DFT results

compound  symmetry  method  result
SrAsS3  P1, No. 1  r2SCAN+rVV10  mean Bader charge (Sr) 1.57 e; mean Bader charge (As) 0.98 e; mean Bader charge (S) -0.85 e
UCu2Ge2  I4/mmm, No. 139  r2SCAN  states at the Fermi level 0.37 per eV per atom